## zinc-blende BP in F-43m, Ti on B's site, charge +1, Ti relaxed off the site
HSE06 results
remark: from a small supercell, whose images affect the defect strongly
on-site force constant of Ti (softest direction): 7.2 eV/Å²
on-site force constant of Ti (intermediate direction): 26.6 eV/Å²
on-site force constant of Ti (stiffest direction): 26.6 eV/Å²

## Hf(OiPr)4 adsorbed on hydroxylated anatase TiO2(001), with 4.7 terminal OH per nm², coverage 0.39 per nm², intact
RPBE-D3//r2SCAN+rVV10 results
remark: not checked against measurements; distant slab atoms move, so it may depend on the cell's size; the real surface's reconstruction is left out; counts from the monomer, though the vapour can be largely dimers
adsorption energy (negative if bound): -1.67 eV

## the reaction SiHBr3* → SiBr3* + H* on Si-terminated TiSi(210) (axes b < c < a)
optB88-vdW//rev-vdW-DF2 results
remark: not checked against measurements
reaction energy (each species adsorbed separately): -0.43 eV

## reaction dmbd* → CH3C(CH)C(CH2)CH3* + H* on Ru(10-15), dmbd: 2,3-dimethylbutadiene
r2SCAN+rVV10//rev-vdW-DF2 results
remark: the same calculation in rev-vdW-DF2 missed its lab check
activation barrier from the adsorbed reactant: 0.91 eV
energy of the transition state relative to the gas-phase reactant: -2.68 eV

## alpha-quartz SiO2 in P3221, Al on Si's site next to C on Si's site, charge +1, spin 1, about C1 symmetry, nucleus: Si with 4 O at 1.59 to 1.68 Å, 4.41 Å from the atom with the most spin
r2SCAN on HSE06 geometries results
net spin on the atom (in its Voronoi cell): -0.011 electrons

## uncovered monoclinic ZrO₂ (1̄11), etch step *ZrBr + HBr(g) → *ZrBr-Br + H (on 1 O) (HBr splitting its H-Br bond; once the site has reacted with 1 HBr), 1.33 nm² cell
r2SCAN+rVV10 results
remark: not checked against measurements; a barrierless path may exist; a higher saddle may lie on the way; other bonds change too; the product isn't quite the equation's; the saddle covers only a later part of the step; the saddle covers only part of the step
reverse barrier: 0.71 eV

## Cl on O's site in amorphous In-Ga-Zn oxide (In:Ga:Zn = 2:3:1), at an O site originally bonded to Ga at 1.86 Å, Zn at 2.05 Å, In at 2.10 Å, In at 2.30 Å
HSE06 results
remark: a learned potential made the glass; not checked against measurements; one site in one model
reaction energy of filling the O vacancy (negative if favourable) (from ½Cl2, charge 0 when empty and +1 when filled, Fermi level at the conduction band minimum): -0.77 eV
reaction energy of filling the O vacancy (negative if favourable) (from ½Cl2, charge +2 when empty and +1 when filled, Fermi level at the conduction band minimum): -0.10 eV

## cleavage of the Si–N bond of the silicon nitride cluster model Si(NH₂)₂F-N(SiH₃)₂ by H₃PO₄ in aqueous solution, 3 further explicit waters, etchant at 1 mol/L, associative path
r2SCAN-D4/SMD//B3LYP-D4 results
remark: this method missed its lab check
Gibbs energy of the reactant complex relative to the separated reactants (25 °C): 5.6 kJ/mol
Gibbs energy of the first transition state relative to the separated reactants (Si-O forms, 25 °C): 19.9 kJ/mol
Gibbs energy of the first intermediate relative to the separated reactants (adduct, 25 °C): -19.2 kJ/mol
Gibbs energy of the second transition state relative to the separated reactants (2 H transfers, 25 °C): -12.2 kJ/mol
Gibbs energy of the second intermediate relative to the separated reactants (adduct, 25 °C): -46.9 kJ/mol
Gibbs energy of the third transition state relative to the separated reactants (Si-O forms, 25 °C): -40.8 kJ/mol

## hexagonal AlN in No. 186, Si substituting for N at an IDB*-type inversion domain boundary on (101̄0), charge -1
PBEsol on r2SCAN geometries results
remark: not checked against measurements
segregation energy (on the site nearest the fault plane, negative if bound): 0.029 eV
segregation energy (on the lowest site near the fault, negative if bound): -0.013 eV

## the gas-phase dissociative electron attachment e⁻ + PH2Et → PH2⁻ + C2H5
B2GP-PLYP-D3(BJ)//ωB97X-D3(BJ) results
remark: not checked against measurements
thermochemical threshold energy at 0 K: 1.74 eV

## amorphous InGaZnO4 (cooled at 270 K/ps), O atom (bonded to 1 In and 2 Ga at 1.87 to 2.13 Å), defect-free, quenched sample 1
LAK on r2SCAN geometries results
remark: such values missed their lab check; a learned potential made the glass
quadrupole coupling C_Q of ¹⁷O: 5.54 MHz

## aluminum silicate model compound Si(OH)₃-OAl(OH)₂(H₂O) undergoing neutral Si–O hydrolysis in aqueous medium, 3 further explicit waters, in pure water, associative path
r2SCAN-D4/SMD//B3LYP-D4 results
remark: this method missed its lab check; the metal has fewer neighbors than in many solids, so may react far more easily than its film; the metal may hold too few waters; forms with a further bridge, which can be much lower, were left out
Gibbs energy barrier at 25 °C (largest rise from the reactants or any minimum reached first): 76.9 kJ/mol
log10 of the Eyring rate per bond in s⁻¹ (25 °C, in pure water): -0.7

## substitutional Si on the Ti site in amorphous Ti₃₅Al₁₅N₅₀, mean over sites
r2SCAN results
remark: not checked against measurements; a learned potential made the glass; some hops don't start from their lowest state; sites were chosen for an easy hop of the host's atom
binding energy to a neighbouring Ti vacancy (positive if they attract): 0.54 eV
barrier to hop into a neighbouring Ti vacancy: 1.16 eV
activation energy of the vacancy hop relative to Ti's own (barrier difference less binding): -0.01 eV

## gaseous Mo(C5H4tBu)2O, from the crystal with space group C2/c, 2 formula units per primitive cell
rev-vdW-DF2 results
dipole moment: 2.51 D
mean Mo-O bond length: 1.727 Å
mean Mo-C bond length: 2.386 Å

## the gas-phase dissociative electron attachment e⁻ + tfac → CH3C(O)CHCCF3 + O⁻, parent molecule: the neutral radical of the trifluoroacetylacetonato ligand
ωB97M-V//ωB97X-D3(BJ) results
remark: not checked against measurements
thermochemical threshold energy at 0 K: 4.05 eV

## an O vacancy in amorphous In-Ga-Zn oxide (In:Ga:Zn = 5:1:3), 168-atom sample no. 5
HISS + transition-state theory with r2SCAN prefactors results
remark: a learned potential made the glass; not checked against measurements
activation energy of the defect's diffusivity (charge +2, 100 to 400 °C): 1.30 eV
log10 of the diffusivity's Arrhenius prefactor in cm²/s (charge +2, 100 to 400 °C): -2.5